First-principles data

crystal; space group; case; theory; remark; result
amorphous Ga-Zn oxide (Ga:Zn = 5:1); -; O atom (bonded to 3 Ga at 1.80 to 2.07 Å), defect-free, quenched sample 5; LAK on r2SCAN geometries; "such values missed their lab check; a learned potential made the glass"; ¹⁷O quadrupolar coupling constant C_Q 4.48 MHz
a-In–Ga–Zn–O with cation ratio In:Ga:Zn = 4:1:1; -; "Ga atom (neighbours O at 1.82 and 1.83 Å; H at 1.72 Å; nearest metal In at 3.02 Å; 1.72 Å from the defect) with the most spin in its sphere at an O vacancy holding one H (charge 0; as H on metal; the missing O was bonded to 3 In; nearest metals Ga at 2.0 Å, In at 2.3 Å, In at 2.3 Å, In at 2.6 Å and In at 3.7 Å)"; LAK on r2SCAN geometries; "not checked against measurements; a learned potential made the glass; the structure isn't a minimum in HSE06; it may ionize in a larger cell; the isotropic part lacks core polarization; this form is never the stable one in HSE06"; "⁶⁹Ga isotropic hyperfine coupling constant 2194 MHz; ⁶⁹Ga hyperfine tensor principal component with the smallest absolute value 2115 MHz; ⁶⁹Ga hyperfine tensor eigenvalue of second-largest magnitude 2118 MHz; ⁶⁹Ga HFC tensor principal value of greatest magnitude 2349 MHz"
cubic Y2O3; Ia-3; Ca on Y's site next to F on O's site, charge +1, spin 1/2, on the Y site with 6 O at a mean 2.28 Å, about C1 symmetry, nucleus: Y with 6 O at 2.16 to 2.55 Å, 2.55 Å from the atom with the most spin; PBEsol on HSE06 geometries; the isotropic part lacks core polarization; "A_iso(⁸⁹Y) 6.29 MHz; ⁸⁹Y uniaxial hyperfine constant (A∥ − a_iso)/2 -1.25 MHz"
bare Cu(111) slab; -; "surface Cu atom (bonded to 9 Cu, and to O of the adsorbate; 0.1 Å above the adsorbate-free surface's top heavy atom; one of 2 alike) beside reacted WO2Cl2 (split into ClO2W (on Cu) and Cl (on Cu)), adsorption density 1.14 nm⁻²"; r2SCAN+rVV10; other products may be lower; "shortest Cu–Cu bond length 2.49 Å; maximum Cu–Cu bond length 2.61 Å; surface–adsorbate Cu–O bond length 2.15 Å"
amorphous-phase La2Si2O7; -; reaction Si-O + NH3 → Si-NH2 + H-O of one molecule with one Si-O bond, one 1.63 Å Si–O bond chosen for a low transition state, attacked Si bonded to 4 O, leaving O bonded to 1 Si and 2 La at 100° and 130° to the bond, in the product; r2SCAN+rVV10; "a learned potential made the glass; other bonds change too"; "QTAIM charge of the attacked Si center 3.18 e; leaving O Bader charge -1.34 e; net atomic charge of the molecule's N from Bader analysis -1.60 e; Bader charge of the transferred hydrogen 0.63 e"
added Ca atom in a-Al3O3N; -; average of the lowest-energy sites of the cells; r2SCAN+rVV10 on r2SCAN geometries; "not checked against measurements; a learned potential made the glass; a charge between them is left out, as it didn't stay on the guest"; (2+/0) thermodynamic transition level above the valence band edge 2.79 eV
surface-hydroxylated m-ZrO2(001) having 7.5 bridging hydroxyls (OH) per nm² and then taking up 1.9 HF/nm²; -; reaction HF(g) → HF(surface, split or whole), cell area 1.07 nm²; HSE06//r2SCAN+rVV10; not checked against measurements; "average reaction energy from zero to this coverage -1.33 eV; avg. reaction energy, initial coverage 0.9 nm⁻², final coverage as stated -1.37 eV"
reaction Cu(dmap)2* → Cu(CH3N(CH3)CH2C(CH3)O)(dmap)* + H* on Al-terminated θ-CuAl2(001) precovered with 15.9 Al per nm²; -; 1.83 nm² cell, dmap: 1-dimethylamino-2-propoxide; rev-vdW-DF2; "this method missed its lab check on clean surfaces' barriers; the clean surface was searched harder than the layer; it binds differently on the clean surface"; transition-state energy relative to that on the clean surface, both referenced to the gas phase 0.51 eV
dissociation of adsorbed SiH2I2 into SiHI2* and H* on Si-terminated CoSi2(111) bearing 1.8 PF3 per nm²; -; A = 1.12 nm²; harmonic transition-state theory on RPBE//rev-vdW-DF2; the reactant is unbound in this method, so this means little; "log10 of the forward rate coefficient in s⁻¹ at 200 °C 6.7; log10 of the forward rate coefficient in s⁻¹ at 300 °C 7.8; log10 of the forward rate coefficient in s⁻¹ at 400 °C 8.5"
corundum (aluminium oxide); -; Ta_Al center, total magnetic moment 1 μB for q = -3 and 0 μB for q = -4, metastable configuration at q = -3; r2SCAN; "one charge is never the lowest (negative U); an unsure charge correction; such values missed their lab check"; emission linewidth at 0 K for hole capture by the -4 charge state 0.63 eV
β-gallia; -; Ir_Ga center, charge +2, spin 1, on the Ga site with 6 O at a mean 2.00 Å, about Cs symmetry, nucleus: Ga with 4 O at 1.82 to 1.90 Å, 3.41 Å from the atom with the most spin, mean of 2 alike; DD-PBE0 on HSE06 geometries; -; "CQ(⁶⁹Ga) 25.2 MHz; Voronoi spin population of the atom 0.000 electrons"
HfO2/SiO2 on Si0.75Ge0.25(001) strained to Si; -; "O atom (bonded to 2 Si at 1.64 Å with an angle of 138°; 2.5 Å from the defect's centre; 0.1 Å into the Si0.75Ge0.25 from the Si0.75Ge0.25/SiO2 interface at the channel's lower face) at interstitial H (charge 0; spin moment 1 μB; 1.4 Å into the amorphous SiO2 from the Si0.75Ge0.25/SiO2 interface at the channel's lower face) in a stack"; HSE06 ΔSCF; "atoms' shifts narrowly missed their lab check; one small model of the interface; the alloy is an ordered stand-in; the mean of any spin-split line"; O 1s core-level shift relative to the same atom in the defect-free structure 0.05 eV
surface reaction CpAl(N(CH3)2)2(ads) → CpAl(N(CH3)2)(ads) + N(CH3)2(ads) on Al/Ru-terminated RuAl(110); -; -; rev-vdW-DF2; this method missed its lab check; apparent activation energy relative to the gas-phase reactant -2.91 eV
amorphous SiO2 surface model (OH coverage = 4.1 nm⁻²); -; "band of the Si-O stretch of OH bonded to Si (the lower in wavenumber of 2 such; one mode per cell) at the reacting site before the step O-H* + O-Si(nPr)Cl2* → (O)2Si(nPr)Cl* + HCl (earlier: Si(nPr)Cl3 binds at O-H and loses Cl as HCl), simulation cell of 1.5 nm²"; rev-vdW-DF2; "such values missed their lab check in r2SCAN+rVV10; one small patch, and a learned potential made the glass"; ω_harm 903 cm-1
a-In–Ga–Zn–O with cation ratio In:Ga:Zn = 1:1:4; -; "O atom (bonded to 1 In and 3 Zn; 2.78 Å from the defect) at an O vacancy (charge +2; the missing O was bonded to 1 In and 3 Zn; nearest metals Zn at 1.8 Å, Zn at 2.0 Å, Zn at 2.2 Å, In at 2.4 Å and Ga at 3.5 Å)"; r2SCAN; "such values missed their lab check; a learned potential made the glass"; "¹⁷O quadrupolar coupling constant C_Q 3.67 MHz; asymmetry ηQ of the quadrupole coupling tensor 0.73"
a-In–Ga–Zn–O with cation ratio In:Ga:Zn = 1:3:2; -; O atom (neighbours Ga at 1.83 Å (which has 4 O), Ga at 1.88 Å (4 O), Zn at 2.02 Å (4 O)), sample 5, generated by quenching, no defect introduced, smeared by 1 eV, energy axis anchored to the peak position measured for ZnO; r2SCAN with half a core hole; "not checked against measurements; a learned potential made the glass"; "σ_peak (O K-edge absorption, 1st of 2 peaks) 1.19 Mb; maximum cross-section σ_max of O K-edge absorption peak 2 of 2 0.50 Mb"
IrCl adsorbed on Al/Ir-terminated IrAl(110) precovered with 4.9 I per nm²; -; 1.02 nm² cell; r2SCAN+rVV10//rev-vdW-DF2; the same calculation in rev-vdW-DF2 missed its lab check on clean surfaces; "formation energy relative to Ir(s), HCl(g) and H2(g) -0.03 eV; shift in adsorption energy vs. the clean surface (positive if weaker) -0.14 eV"
the reaction N2H4* → NH2NH* + H* on Ru(0001) precovered with 5.9 O per nm²; -; 1.02 nm² cell; rev-vdW-DF2; this method missed its lab check on clean surfaces' barriers; "ETS − EIS, with the adsorbed reactant as initial state 1.07 eV; reverse Ea relative to isolated adsorbed products 1.30 eV; transition-state energy relative to that on the clean surface, both referenced to the gas phase 0.08 eV"
bare GaN(10-10); -; "C atom (bonded to H and 2 C; C-C 1.38 to 1.43 Å) of intact adsorbed Pt(MeCp)Me3, coverage 1.01 per nm²"; r2SCAN+rVV10; "partly dissociated, with a bond stretched by over 18%; at best metastable, as a reacted form is lower"; "bonded C–H distance 1.08 Å; height above the topmost non-hydrogen atom of the adsorbate-free surface 3.0 Å"
gaseous CoF(iPr-amd); -; name: (N,N'-diisopropylacetamidinato)fluorocobalt; PBE0-D3(BJ)//ωB97X-D3(BJ); not checked against measurements; "vertical electron affinity 0.31 eV; EA_adiab 0.67 eV; E(neutral) − E(anion) at the anion's equilibrium geometry 1.30 eV"
wurtzite Zn0.67Mg0.33O(0001) film sandwiched between two Pd(111) electrodes under short-circuit boundary conditions; -; 8 cation layers, minority cation in zigzag chains, fcc Pd lattice-matched to the film, sharp interfaces, monodomain, interface at the head of P; r2SCAN+rVV10; not checked against measurements; "interfacial Mg–Pd contact density (Mg in the film, Pd in the electrode) 3.7 per nm²; closest Mg(film)···Pd(electrode) contact 2.60 Å; avg. contact length, film Mg to electrode Pd 2.60 Å; interfacial Zn–Pd contact density (Zn in the film, Pd in the electrode) 22.0 per nm²; closest Zn(film)···Pd(electrode) contact 2.69 Å; avg. contact length, film Zn to electrode Pd 2.71 Å"
hydroxylated hexagonal La2O3(0001) at a coverage of 10.0 OH per nm²; -; band of the bend of OH bonded to three La (one mode per cell) at the reacting site after the step O-H* + SiMe3(NMe2) → O-SiMe3* + HNMe2, simulation cell of 1.2 nm²; r2SCAN+rVV10; "such values missed their lab check in r2SCAN+rVV10; one of several forms of this termination; the product may have lower forms"; ω_harm 500 cm-1
germanium; -; Sb_Ge–In_Ge, lowest-energy structure taken separately for each charge; DD-r2SCAN; -; "lowest principal elastic dipole moment at charge 0 (positive sign: defect expands the lattice) 9.5 eV; intermediate principal elastic dipole component, charge 0 (sign convention: positive = expansive) 10.7 eV; largest eigenvalue of the defect force-dipole tensor at charge 0 (positive when the defect expands the lattice) 10.7 eV"
the gas-phase dissociation BMe2(OPh) → BMe(OPh) + CH3; -; -; B2GP-PLYP-D3(BJ)//ωB97X-D3(BJ); not checked against measurements; D_0 4.36 eV
zinc-blende ZnS(110) with a monolayer of H2S (one per top-layer Zn) that is one-third dissociated to SH and H; -; "surface S atom (bonded to 2 H, and to Hf of the adsorbate; donating an H bond to S; 1.6 Å above the adsorbate-free surface's top heavy atom) beside reacted HfCl4 (turned into Cl4H2HfS (with H2S from the slab, on S and Zn)), adsorption density 0.82 nm⁻²"; r2SCAN on r2SCAN+rVV10 geometries; "the surface is metastable, as it has a lower form; other products may be lower"; "Bader charge on S in the ground state -0.13 e; final-state Bader charge of S, including the core-hole charge -0.17 e"
hydroxylated monoclinic HfO2(-111), with 2.3 terminal OH and 2.3 bridging OH per nm²; -; "Cl atom (in CH3Cl2Si; bonded to Si; accepting an H bond from O) of reacted SiMeCl3 (split into CH3Cl2Si (on Hf and O) and Cl (on Hf)), coverage 0.76 per nm²"; r2SCAN ΔSCF on r2SCAN+rVV10 geometries; "not checked against measurements; other products may be lower"; "core-level Cl 2p3/2 binding-energy shift (relative to Cl bonded to Si in gaseous SiMeCl3) -1.10 eV; initial-state part of the Cl 2p3/2 shift (relative to Cl bonded to Si in gaseous SiMeCl3) -0.02 eV; final-state (screening) part of the Cl 2p3/2 shift (relative to Cl bonded to Si in gaseous SiMeCl3) -1.08 eV"
AbA–BcB stacking of bilayer MoSSe with its Se-Mo-S sheets in Se-to-Se contact; -; under -4% biaxial strain, stacking listed bottom to top, anions in uppercase; HSE06 on r2SCAN+rVV10 geometries; not checked against measurements; "K-point splitting of the top two valence bands 27 meV; avg. ESP at upper-layer atoms minus avg. ESP at lower-layer atoms -19.4 mV"
ZrSiO4; I41/amd; interstitial H next to interstitial H, charge +1, spin 1/2, about C1 symmetry, nucleus: H with 1 O at 0.99 Å, part of the defect, 2.6 Å from the atom with the most spin; PBEsol on HSE06 geometries; this charge is never the stable one; "¹H isotropic hyperfine coupling constant 13.9 MHz; ¹H dipolar hyperfine coupling T (A∥ = a_iso + 2T) 2.83 MHz; Voronoi spin population of the atom 0.015 electrons"
aqueous cleavage of the Si-Ge bond of Si(OH)-Ge at a corner of a ten-atom cage cut from silicon and capped with H, as on a (111) face, with Si elsewhere (a cluster model of SiGe) by HF; -; 3 additional explicit H₂O, etchant at 1 mol L⁻¹, associative reaction path; ωB97M-V/C-PCM//B3LYP-D4; "this method missed its lab check; the change with temperature is unreliable; rough, as its top isn't a saddle; ωB97M-V's barriers for Ge and SiGe are far above those from measured etch rates"; decadic logarithm of the Eyring–Polanyi rate per bond in s⁻¹ at 80 °C with etchant at 1 mol dm⁻³ 0.3
GaAl3P4; P-43m, No. 215; Fe_Al center, chemically ordered alloy; r2SCAN; -; "unpaired-spin count for q = 0 5; unpaired-spin count for q = -1 4; on-site magnetic moment of Fe in the 0 charge state, integrated over the PAW sphere 3.61 Bohr magnetons; on-site magnetic moment of Fe in the -1 charge state, integrated over the PAW sphere 3.24 Bohr magnetons"
*MoO2F2 → *MoOF2 + *O on Mo(110) predosed with fluorine to 10.7 atoms nm⁻²; -; A = 1.12 nm²; rev-vdW-DF2; "this method missed its lab check on clean surfaces' barriers; the layer has a lower arrangement that the search missed; the layer rearranges into a higher form than its reference, and a lower one may exist; only an estimate, as no saddle converged"; apparent activation energy relative to the gas-phase reactant -2.82 eV
clean GaAs (110) facet; -; "reaction Sb(CH3)3(g) → Sb(CH3)2* + CH3* (dissociative adsorption; Sb(CH3)2 goes to the As atom and CH3 to the Ga atom) at two top atoms that face each other across a trough (bare Ga and bare As), surface supercell of 1.35 nm²"; r2SCAN+rVV10; -; "formed Sb-As bond length in the final state (FS) 2.65 Å; formed C-Ga bond length in the final state (FS) 1.97 Å"